- Pb3O4 in Pbam, +0.5% uniaxial strain along [100]: SOGGA11 computed E_gap 1.55 eV; vs experimental value: unstrained Pb3O4 (red lead, P42/mbc): band gap = 2.25 eV
- BaIn in Pm-3m: GGA-PBEsol mean density of states in a window of roughly ±0.4 eV centred on EF 0.799 states/eV per atom, energy difference ΔE with respect to the P-1 phase 42.40 meV per atom
- ScSiSm in #139: r²SCAN mean density of states in a window of roughly ±0.2 eV centred on EF 1.507 states/eV per atom, spin polarisation in the vicinity of the Fermi level 85.88 %, largest single-site spin moment (m_max) 5.380 μ_B
- Cu3N in Pm-3m, -1.6% biaxial strain in the (110) plane: HSE computed E_gap 0.74 eV; vs experimental value: unstrained Cu3N (Pm-3m): band gap = 1.75 eV
- CrRbSe2 in #166, FM configuration: AM05 largest single-site spin moment (m_max) 2.933 μ_B
- Hf3O8Ti in #221: HSE06+D3(BJ) computed min. direct gap 3.106 eV
- CdSTe2Zn2 in #21: GGA-PBEsol heat of formation -0.34 eV atom⁻¹
- RbCaSbBr6 in P-31m: PBEsol0 (remark: doubtful: it includes the strain energy of another functional's geometry) energy relative to the P312 ordering 68.05 meV per atom
- Ba2H2S in #139: HSE computed min. direct gap 3.380 eV, median energy of optical transitions 7.165 eV
- VIr in P4/mmm, on the lattice of VCu: HSE mean density of states in a window of roughly ±0.2 eV centred on EF 0.905 states/eV per atom, mean Fermi velocity ⟨vF⟩ 5.937 10⁵ m/s, Hill shear modulus 90.59 GPa, Young's modulus (Voigt–Reuss–Hill average) 254.5 GPa, second-order elastic constant C11 1039 GPa, second-order elastic constant C12 243.7 GPa
- Mn2Ni3Pd3 in #47: PBEsol+SOC magnetization M 1.19 μB per atom
- CuF5Fr2 in #123: HSE (remark: doubtful) computed E_gap 2.07 eV